Relaxed structures from a DFT study of interstitial O near the interface of amorphous HfO2 on amorphous Al2O3

They can include metastable forms and reference structures, such as a clean host or a free molecule. Learned potentials proposed many of the starting structures, and made any amorphous part.

A periodic cell (Al52Hf40O159, charge +1, net moment 1 μB), relaxed in r2SCAN:
251
Lattice="11 0 0 0 11 0 0 0 23.3476" pbc="T T T"
O 0.772 4.535 0.147
Hf 0.059 6.569 0.242
Hf 1.191 9.538 0.366
O 2.424 0.189 0.508
Hf 4.707 2.283 0.463
O 9.683 3.106 0.538
O 3.835 5.444 0.542
O 7.028 7.235 0.633
Hf 8.177 1.859 0.814
Hf 4.498 10.013 1.009
O 9.923 8.135 1.142
Hf 8.026 8.923 1.089
O 1.482 7.673 1.413
O 4.395 7.804 1.39
O 8.534 10.966 1.415
O 7.532 4.992 1.606
O 0.983 1.953 1.656
Hf 5.453 5.799 1.856
O 6.267 9.79 1.86
O 4.415 1.095 2.015
O 5.103 3.733 1.968
O 10.284 5.683 2.066
Hf 0.106 3.778 2.156
O 0.729 9.965 2.311
O 7.092 1.777 2.635
O 3.318 9.893 2.631
Hf 2.302 0.719 2.731
O 1.711 4.374 3.047
Hf 10.825 8.167 3.022
O 8.457 9.051 3.146
Hf 2.993 7.934 3.154
Hf 8.501 5.297 3.371
O 4.051 6.259 3.424
Hf 7.379 10.877 3.351
O 9.575 3.495 3.53
O 6.666 6.515 3.47
Hf 5.274 2.602 3.681
O 1.327 7.039 3.892
O 3.432 1.823 4.091
O 9.533 6.996 4.162
O 7.095 3.987 4.301
O 8.982 0.52 4.43
O 1.234 0.848 4.416
O 4.508 4.203 4.595
Hf 2.605 5.127 4.622
Hf 7.593 7.992 4.736
O 6.433 9.775 4.79
O 10.917 9.053 4.895
Hf 8.399 2.476 4.981
O 3.338 8.488 5.002
O 6.459 1.579 5.143
Hf 5.812 5.606 5.396
Hf 10.765 10.988 5.391
O 1.876 3.524 5.617
O 7.894 6.025 5.574
O 5.887 7.584 5.885
O 4.185 0.211 6.035
Hf 2.607 1.56 6.038
O 10.299 1.981 6.088
Hf 10.75 7.186 6.055
Hf 4.73 9.271 6.1
O 10.255 5.115 6.155
O 8.665 8.654 6.236
O 1.51 6.053 6.251
O 3.986 5.729 6.588
O 4.263 2.72 6.712
O 8.286 3.225 6.823
O 1.418 10.954 6.775
Hf 5.65 1.268 7.193
Hf 0.821 4.185 7.197
O 6.405 4.936 7.222
Hf 8.513 5.165 7.342
O 7.781 0.884 7.418
O 1.064 8.208 7.401
O 9.946 10.636 7.363
Hf 7.96 9.898 7.561
O 5.93 10.185 7.709
O 1.605 2.369 7.849
Hf 2.69 6.961 7.817
O 9.723 6.961 7.814
Hf 9.532 1.817 7.915
Hf 4.712 4.211 7.999
O 3.826 8.691 7.957
Hf 0.663 9.968 8.343
O 10.161 3.808 8.514
O 2.099 5.085 8.499
O 3.896 0.841 8.566
O 5.966 2.647 8.706
O 10.888 0.863 9.383
O 8.263 5.612 9.368
O 4.537 5.829 9.38
O 8.459 9.345 9.367
O 3.712 3.252 9.538
Hf 4.335 10.139 9.491
Hf 2.231 1.715 9.68
O 2.088 10.438 9.728
Hf 9.414 7.382 9.804
O 8.654 2.094 9.886
O 0.092 8.608 9.922
O 2.508 7.135 10.002
O 5.833 8.639 10.016
O 5.911 0.18 10.395
Hf 9.248 4.177 10.458
Hf 2.913 4.927 10.469
O 7.669 2.848 10.64
O 1.473 3.585 10.571
Hf 5.431 2.273 10.729
Hf 4.572 7.354 10.775
O 10.354 5.945 10.948
Hf 7.264 9.761 11.052
O 3.663 1.323 11.221
O 3.609 9.105 11.24
Hf 10.206 0.867 11.317
O 8.293 7.887 11.406
Hf 1.508 8.976 11.369
O 4.74 4.039 11.62
O 1.217 1.38 11.705
O 8.282 0.344 11.786
O 10.215 2.881 11.782
O 10.939 10.101 12.11
Al 0.913 3.204 12.181
O 8.251 4.745 12.193
O 3.404 6.067 12.206
O 5.931 6.669 12.176
Al 2.726 1.179 12.745
O 6.337 2.034 12.668
Al 10.682 6.21 12.669
Al 5.137 5.226 12.845
O 1.021 7.448 12.757
Al 7.437 7.37 12.901
O 6.878 9.166 12.98
O 0.697 4.805 13.06
Al 8.011 1.404 13.269
O 2.081 10.406 13.26
O 2.236 2.903 13.386
O 9.026 6.364 13.508
O 9.871 0.887 13.582
Al 2.49 6.739 13.606
O 4.169 0.64 13.721
Al 0.307 10.713 13.881
O 6.412 4.509 13.971
Al 8.176 4.568 14.012
O 3.452 8.17 14.07
Al 5.568 1.557 14.172
O 8.609 2.862 14.205
Al 3.541 10.012 14.315
O 6.998 0.512 14.545
O 4.431 5.728 14.493
Al 1.526 4.091 14.672
O 6.725 7.301 14.711
Al 6.805 9.746 14.651
O 0.846 1.201 14.938
Al 10.193 2.159 14.894
Al 4.87 7.515 15.007
O 1.953 5.86 15.079
O 10.751 9.66 15.194
O 10.827 3.837 15.327
O 5.149 9.474 15.273
Al 5.356 4.472 15.362
O 5.184 2.678 15.552
O 8.164 9.188 15.645
O 8.369 5.202 15.791
O 3.064 10.806 15.845
Al 8.161 7.321 15.88
O 2.393 3.22 16.01
Al 2.184 1.357 16.06
O 9.947 7.087 16.162
O 9.582 1.237 16.275
Al 10.224 5.199 16.421
Al 9.267 10.43 16.366
Al 0.02 8.473 16.491
O 4.267 7.251 16.652
Al 2.275 6.275 16.831
O 5.837 4.898 16.999
Al 4.291 10.28 17.075
O 1.599 7.944 17.157
Al 5.513 2.296 17.312
O 7.231 2.859 17.442
Al 7.636 4.706 17.393
O 0.695 5.542 17.366
O 7.34 7.119 17.478
O 8 0.009 17.627
O 5.355 0.613 17.586
Al 8.526 1.68 17.584
O 10.321 9.709 17.626
O 2.502 1.557 17.769
Al 2.517 3.392 17.807
Al 5.583 7.548 17.794
O 9.539 4.405 17.926
O 3.169 5.165 17.93
O 5.463 9.252 17.999
O 2.919 10.076 18.262
O 4.388 3.142 18.474
Al 4.867 4.953 18.536
Al 6.737 10.329 18.63
Al 2.071 8.661 18.716
O 1.125 3.56 18.943
Al 0.131 5.082 19.046
O 7.612 5.158 19.14
O 9.175 2.056 19.153
O 5.288 6.574 19.197
Al 10.651 10.387 19.237
Al 2.646 0.527 19.293
Al 8 7.024 19.274
O 7.585 8.91 19.446
O 0.814 0.652 19.545
O 9.725 6.908 19.493
Al 8.798 3.845 19.609
O 0.64 9.004 19.69
O 1.086 6.26 20.042
O 3.02 7.935 19.989
O 6.683 0.44 20.115
Al 0.931 2.326 20.196
O 2.689 2.018 20.323
O 5.315 4.441 20.315
O 9.423 10.766 20.412
Al 8.26 1.27 20.53
Al 3.926 3.219 20.458
Al 10.974 7.583 20.485
O 10.247 4.24 20.557
O 3.743 10.678 20.586
O 7.791 3.023 20.829
Al 2.669 6.337 20.834
Al 5.767 6.107 20.976
O 7.275 7.046 20.999
O 2.947 4.566 21.172
Al 7.234 8.793 21.167
Al 3.96 8.926 21.157
Al 5.275 0.324 21.282
O 5.036 2.253 21.463
O 5.639 9.402 21.537
Al 6.373 3.493 21.656
O 4.366 6.98 21.714
O 0.46 2.434 21.92
O 0.079 8.115 22.192
Al 9.523 10.64 22.167
O 8.498 1.056 22.309
Al 10.378 3.888 22.37
O 6.441 5.111 22.394
O 8.355 9.325 22.438
O 2.005 6.43 22.541
O 9.453 5.553 22.739
O 3.138 8.941 22.843
O 0.08 10.964 22.882
Al 2.531 4.584 22.956
O 5.2 0.393 23.063
Al 1.35 1.574 23.266
O 6.628 2.741 23.308
O 2.84 2.82 23.259
Al 7.793 5.75 23.341
Al 3.488 7.143 23.327

A periodic cell (Al52Hf40O159), relaxed in r2SCAN:
251
Lattice="11 0 0 0 11 0 0 0 23.3476" pbc="T T T"
O 0.791 4.535 0.145
Hf 0.083 6.566 0.252
Hf 1.212 9.535 0.355
O 2.438 0.188 0.493
Hf 4.724 2.283 0.465
O 9.694 3.106 0.529
O 3.879 5.431 0.527
O 7.041 7.233 0.632
Hf 8.184 1.863 0.804
Hf 4.508 10.017 1.003
O 9.923 8.123 1.147
Hf 8.035 8.921 1.075
O 1.483 7.683 1.417
O 4.412 7.795 1.389
O 8.546 10.972 1.404
O 0.996 1.954 1.65
O 7.542 4.993 1.606
Hf 5.465 5.793 1.872
O 6.278 9.79 1.851
O 4.414 1.091 2.012
O 5.113 3.729 1.979
O 10.293 5.672 2.067
Hf 0.113 3.776 2.164
O 0.733 9.977 2.296
O 7.085 1.774 2.623
O 3.317 9.891 2.615
Hf 2.299 0.719 2.733
Hf 10.831 8.185 3.029
O 1.711 4.378 3.061
Hf 2.998 7.931 3.142
O 8.464 9.056 3.14
Hf 7.396 10.882 3.341
Hf 8.507 5.299 3.376
O 4.051 6.256 3.424
O 9.581 3.497 3.54
O 6.676 6.517 3.477
Hf 5.272 2.606 3.699
O 1.333 7.047 3.882
O 3.426 1.833 4.091
O 9.533 6.999 4.163
O 7.103 4.001 4.308
O 8.975 0.542 4.444
O 1.217 0.878 4.411
O 4.512 4.213 4.609
Hf 2.599 5.142 4.644
Hf 7.59 8 4.737
O 6.441 9.792 4.782
O 10.914 9.078 4.889
Hf 8.396 2.494 5.011
O 3.338 8.508 4.982
O 6.457 1.606 5.167
Hf 10.759 0.013 5.41
Hf 5.813 5.619 5.422
O 1.863 3.541 5.631
O 7.888 6.042 5.608
O 5.878 7.605 5.875
O 4.176 0.235 6.029
Hf 2.597 1.579 6.052
O 10.271 2.007 6.133
Hf 10.699 7.202 6.076
Hf 4.72 9.297 6.094
O 10.23 5.13 6.187
O 8.68 8.668 6.222
O 1.481 6.075 6.255
O 3.97 5.755 6.588
O 4.248 2.744 6.73
O 8.257 3.253 6.846
O 1.408 10.973 6.767
Hf 5.629 1.29 7.231
Hf 0.796 4.196 7.219
O 6.382 4.968 7.257
Hf 8.493 5.175 7.407
O 1.021 8.228 7.407
O 9.93 10.665 7.36
O 7.757 0.919 7.476
Hf 7.951 9.93 7.54
O 5.92 10.198 7.686
Hf 2.656 6.991 7.815
O 9.668 6.973 7.826
O 1.584 2.379 7.863
O 3.789 8.721 7.932
Hf 9.493 1.877 7.974
Hf 4.682 4.235 8.027
Hf 0.637 10.003 8.357
O 2.106 5.093 8.488
O 3.878 0.862 8.556
O 10.149 3.855 8.557
O 5.942 2.679 8.736
O 8.427 9.394 9.342
O 10.83 0.888 9.397
O 8.237 5.609 9.439
O 4.523 5.84 9.412
Hf 4.282 10.153 9.493
O 3.679 3.272 9.56
Hf 2.215 1.739 9.705
O 2.069 10.488 9.713
Hf 9.394 7.414 9.81
O 8.593 2.258 9.93
O 0.058 8.673 9.903
O 2.481 7.143 9.985
O 5.772 8.658 9.991
O 5.872 0.201 10.363
Hf 2.87 4.954 10.478
O 1.423 3.618 10.577
Hf 9.244 4.259 10.615
Hf 5.422 2.292 10.763
O 7.619 2.971 10.757
Hf 4.545 7.371 10.797
O 10.393 6.067 10.914
Hf 7.216 9.782 11.016
O 3.649 1.334 11.238
O 3.558 9.112 11.233
Hf 10.192 0.872 11.336
O 8.191 7.897 11.336
Hf 1.448 8.949 11.398
O 4.72 4.048 11.637
O 1.207 1.397 11.7
O 8.26 0.348 11.754
O 10.209 2.848 11.848
O 10.904 10.106 12.102
Al 0.889 3.264 12.205
O 3.362 6.085 12.217
O 5.923 6.674 12.18
O 8.898 4.96 12.555
O 6.303 1.957 12.696
Al 10.36 6.204 12.74
O 0.895 7.484 12.742
Al 2.683 1.189 12.753
Al 5.11 5.242 12.848
Al 7.406 7.479 12.909
O 6.795 9.227 12.938
O 0.69 4.904 13.072
O 2.041 10.375 13.235
Al 7.968 1.266 13.312
O 2.219 2.942 13.375
O 9.831 0.796 13.613
Al 2.306 6.719 13.554
O 4.086 0.641 13.76
O 8.978 7.101 13.767
O 6.446 4.484 13.892
Al 0.284 10.661 13.882
Al 8.178 4.369 14.041
O 3.35 8.122 14.068
Al 5.535 1.477 14.196
O 8.541 2.696 14.281
Al 3.464 9.981 14.319
O 4.462 5.665 14.506
O 6.935 0.408 14.573
Al 1.524 4.101 14.671
O 6.597 7.445 14.724
Al 6.744 9.616 14.686
O 0.86 1.187 14.882
Al 10.199 2.097 14.888
Al 4.767 7.465 14.987
O 1.971 5.85 15.093
O 10.783 9.637 15.233
O 10.818 3.798 15.298
Al 5.415 4.426 15.327
O 5.041 9.479 15.277
O 5.22 2.647 15.551
Al 8.338 7.297 15.565
O 8.178 9.183 15.648
O 8.427 5.177 15.68
O 2.992 10.767 15.86
O 2.382 3.202 16.004
Al 2.168 1.341 16.052
O 10.035 7.037 16.219
O 9.654 1.207 16.31
Al 10.285 5.187 16.41
Al 9.276 10.403 16.378
Al 0.05 8.448 16.524
O 4.234 7.204 16.655
Al 2.341 6.268 16.837
O 5.855 4.901 16.964
Al 4.307 10.233 17.017
O 1.625 7.92 17.189
Al 5.566 2.273 17.313
O 7.265 2.889 17.44
Al 7.666 4.885 17.364
O 0.766 5.481 17.365
O 7.443 6.978 17.378
O 8.013 0.029 17.618
O 5.363 0.58 17.574
Al 8.552 1.698 17.565
Al 5.671 7.481 17.69
O 10.326 9.681 17.65
O 2.503 1.547 17.762
Al 2.518 3.385 17.798
O 9.545 4.46 17.91
O 5.529 9.194 17.889
O 3.199 5.136 17.959
O 2.981 10.053 18.269
O 4.428 3.115 18.465
Al 4.904 4.932 18.518
Al 6.734 10.322 18.574
Al 2.111 8.652 18.724
O 1.131 3.539 18.954
Al 0.15 5.074 19.044
O 9.211 2.059 19.139
O 5.353 6.57 19.143
O 7.623 5.168 19.161
Al 8.043 7.032 19.234
Al 10.677 10.37 19.242
Al 2.681 0.513 19.276
O 7.601 8.9 19.389
O 9.761 6.923 19.495
O 0.847 0.627 19.551
Al 8.794 3.842 19.577
O 0.683 9 19.706
O 3.052 7.915 19.993
O 6.7 0.417 20.094
O 1.108 6.242 20.055
Al 0.956 2.299 20.193
O 2.716 2.003 20.314
O 5.322 4.445 20.303
Al 3.948 3.212 20.438
O 9.441 10.759 20.408
Al 8.274 1.263 20.5
O 10.235 4.245 20.549
Al 0.009 7.578 20.492
O 3.768 10.668 20.587
O 7.783 3.002 20.789
Al 2.699 6.317 20.829
Al 5.826 6.11 20.928
O 7.318 7.068 20.977
Al 7.269 8.809 21.122
Al 3.997 8.915 21.147
O 2.965 4.549 21.174
Al 5.3 0.32 21.273
O 5.054 2.249 21.454
O 5.673 9.401 21.522
Al 6.388 3.493 21.637
O 4.417 6.967 21.694
O 0.479 2.434 21.913
O 0.113 8.112 22.202
Al 9.534 10.651 22.164
O 8.507 1.065 22.294
Al 10.392 3.893 22.357
O 6.495 5.114 22.352
O 8.371 9.33 22.425
O 2.046 6.427 22.546
O 9.476 5.559 22.745
O 3.175 8.933 22.836
O 0.092 10.963 22.879
Al 2.554 4.58 22.953
O 5.222 0.395 23.059
Al 1.366 1.576 23.261
O 2.858 2.817 23.264
O 6.639 2.756 23.301
Al 7.812 5.752 23.337
Al 3.547 7.131 23.303

A periodic cell (Al52Hf40O159), relaxed in r2SCAN:
251
Lattice="11 0 0 0 11 0 0 0 23.3476" pbc="T T T"
Al 7.785 5.752 0.006
O 0.771 4.544 0.14
Hf 0.046 6.578 0.265
Hf 1.199 9.559 0.365
O 2.43 0.204 0.486
Hf 4.716 2.275 0.465
O 9.682 3.1 0.533
O 3.842 5.453 0.536
O 7.007 7.24 0.629
Hf 8.176 1.847 0.811
Hf 4.501 10.019 1.035
Hf 8.004 8.937 1.11
O 9.879 8.117 1.155
O 1.45 7.7 1.421
O 4.388 7.817 1.399
O 8.542 10.957 1.386
O 0.998 1.966 1.649
O 7.517 4.993 1.612
Hf 5.444 5.801 1.874
O 6.255 9.8 1.921
O 4.406 1.074 1.999
O 5.097 3.724 1.957
O 10.261 5.652 2.046
Hf 0.106 3.779 2.161
O 0.696 10.017 2.279
O 7.058 1.754 2.578
O 3.279 9.894 2.629
Hf 2.321 0.745 2.734
O 1.703 4.401 3.048
Hf 10.803 8.245 3.029
Hf 2.979 7.941 3.189
O 8.459 9.074 3.16
Hf 8.507 5.289 3.379
O 4.021 6.253 3.4
Hf 7.378 10.9 3.42
O 9.586 3.486 3.525
O 6.66 6.516 3.477
Hf 5.318 2.607 3.685
O 1.288 7.108 3.914
O 3.475 1.833 4.087
O 9.533 7.004 4.127
O 7.111 3.958 4.3
O 9.036 0.537 4.397
O 1.292 0.843 4.427
O 4.543 4.218 4.579
Hf 2.633 5.095 4.636
Hf 7.621 7.98 4.747
O 10.891 9.097 4.895
O 6.531 9.776 4.902
Hf 8.458 2.471 5.011
O 3.384 8.47 5.023
O 6.526 1.513 5.071
Hf 10.803 0.037 5.419
Hf 5.842 5.597 5.419
O 7.921 5.993 5.544
O 1.92 3.494 5.606
O 5.918 7.573 5.903
O 4.254 0.183 5.995
Hf 10.778 7.173 6.022
Hf 2.677 1.54 6.063
O 10.344 1.998 6.092
O 10.275 5.09 6.076
O 1.532 6.017 6.226
Hf 4.744 9.243 6.194
O 8.72 8.555 6.268
O 4.017 5.705 6.597
O 4.355 2.706 6.681
O 8.274 3.196 6.833
O 1.463 10.942 6.775
Hf 5.702 1.233 7.203
Hf 0.813 4.152 7.175
O 6.446 4.939 7.23
Hf 8.57 5.141 7.326
O 1.101 8.191 7.35
O 7.815 0.847 7.361
O 9.971 10.607 7.373
Hf 7.985 9.86 7.526
O 5.964 10.171 7.746
O 1.665 2.377 7.816
Hf 2.695 6.939 7.808
O 9.83 6.887 7.816
Hf 9.535 1.784 7.99
Hf 4.765 4.185 8.005
O 3.846 8.658 8.009
Hf 0.703 9.938 8.334
O 3.876 0.804 8.473
O 10.11 3.824 8.469
O 2.09 5.06 8.478
O 6.034 2.618 8.709
O 0.053 0.827 9.337
O 8.251 5.635 9.313
O 8.446 9.287 9.337
O 4.562 5.773 9.404
O 3.763 3.236 9.529
Hf 2.247 1.687 9.648
Hf 4.359 10.253 9.63
O 2.117 10.398 9.734
Hf 9.41 7.306 9.799
O 8.858 2.009 9.871
O 0.098 8.575 9.901
O 2.51 7.097 9.961
O 5.798 8.694 10.064
O 5.987 0.255 10.393
Hf 8.973 4.007 10.419
O 1.476 3.532 10.529
Hf 2.905 4.881 10.45
Hf 4.511 7.364 10.723
Hf 5.608 2.426 10.786
O 7.178 3.736 11.039
O 10.257 5.845 10.955
Hf 7.291 9.759 11.023
O 3.684 1.2 11.141
Hf 10.176 0.969 11.226
O 3.581 9.098 11.294
O 8.271 7.872 11.415
Hf 1.476 9.036 11.353
O 1.187 1.389 11.684
O 8.317 0.298 11.81
O 4.473 3.911 11.763
O 10.153 2.989 11.85
Al 0.912 3.189 12.148
O 5.851 6.599 12.121
O 10.916 10.137 12.073
O 3.396 6.091 12.174
Al 10.879 6.182 12.54
Al 2.744 1.155 12.678
O 6.379 1.923 12.705
O 1.097 7.468 12.71
Al 5.021 5.19 12.812
Al 7.29 7.346 12.818
O 0.87 4.811 12.991
O 8.368 5.739 13.028
O 6.796 9.148 12.952
Al 8.025 1.313 13.295
O 2.057 10.42 13.261
O 2.199 2.822 13.403
O 9.874 0.911 13.576
O 9.472 6.542 13.638
Al 2.518 6.737 13.598
O 4.174 0.606 13.69
Al 0.28 10.721 13.845
O 6.262 4.384 13.951
O 3.446 8.175 14.093
Al 5.572 1.495 14.186
O 8.559 2.812 14.23
Al 7.967 4.418 14.203
Al 3.522 10.009 14.3
O 4.383 5.735 14.487
O 7.008 0.457 14.596
Al 1.537 4.083 14.638
Al 6.787 9.696 14.636
O 6.721 7.292 14.685
Al 10.204 2.152 14.894
O 0.813 1.181 14.985
Al 4.855 7.516 15.018
O 1.929 5.869 15.076
O 10.72 9.655 15.172
O 10.816 3.854 15.273
O 5.142 9.455 15.3
Al 5.212 4.416 15.366
O 5.143 2.613 15.574
O 8.146 9.175 15.655
O 8.323 5.199 15.787
O 3.077 10.816 15.837
Al 8.145 7.341 15.886
Al 2.187 1.359 16.042
O 2.401 3.238 16
O 9.909 7.088 16.234
O 9.551 1.247 16.268
Al 10.217 5.204 16.404
Al 9.246 10.438 16.353
Al 10.997 8.481 16.484
O 4.253 7.239 16.659
Al 2.247 6.272 16.825
O 5.791 4.872 16.976
Al 4.287 10.263 17.069
O 1.575 7.942 17.154
Al 5.493 2.274 17.332
O 7.207 2.858 17.447
Al 7.595 4.716 17.402
O 0.678 5.529 17.365
O 7.31 7.089 17.471
O 7.984 0.008 17.625
O 5.344 0.593 17.619
Al 8.507 1.679 17.583
O 10.312 9.727 17.614
O 2.487 1.56 17.756
Al 2.493 3.392 17.807
Al 5.561 7.537 17.803
O 9.504 4.403 17.899
O 3.147 5.16 17.922
O 5.449 9.237 18.012
O 2.903 10.073 18.251
O 4.367 3.136 18.476
Al 4.839 4.941 18.536
Al 6.723 10.325 18.63
Al 2.052 8.66 18.713
O 1.099 3.559 18.939
O 9.175 2.049 19.144
Al 0.11 5.091 19.052
O 7.591 5.155 19.143
O 5.264 6.558 19.195
Al 10.637 10.388 19.234
Al 2.637 0.528 19.282
Al 7.995 7.02 19.272
O 7.593 8.903 19.431
O 0.805 0.649 19.539
O 9.722 6.883 19.49
Al 8.784 3.836 19.599
O 0.616 8.995 19.681
O 1.079 6.26 20.046
O 3.005 7.941 19.988
O 6.68 0.433 20.112
Al 0.915 2.324 20.193
O 2.674 2.021 20.312
O 5.297 4.434 20.315
O 9.413 10.756 20.413
Al 8.255 1.262 20.525
Al 3.909 3.218 20.473
Al 10.96 7.578 20.494
O 10.226 4.239 20.55
O 3.732 10.684 20.578
O 7.766 3.009 20.799
Al 2.659 6.345 20.846
Al 5.761 6.1 20.976
O 7.262 7.049 20.982
O 2.933 4.572 21.174
Al 7.232 8.793 21.157
Al 3.95 8.931 21.154
Al 5.27 0.317 21.28
O 5.025 2.243 21.46
O 5.633 9.399 21.498
Al 6.367 3.486 21.651
O 4.362 6.981 21.707
O 0.46 2.444 21.916
O 0.056 8.114 22.194
Al 9.51 10.634 22.176
O 8.498 1.061 22.296
Al 10.372 3.898 22.376
O 6.453 5.108 22.376
O 8.334 9.324 22.441
O 2.005 6.447 22.551
O 9.442 5.556 22.736
O 3.145 8.947 22.839
O 0.08 10.965 22.86
Al 2.531 4.596 22.964
O 5.218 0.374 23.061
Al 1.357 1.588 23.261
O 6.629 2.737 23.292
O 2.852 2.83 23.251
Al 3.496 7.154 23.33
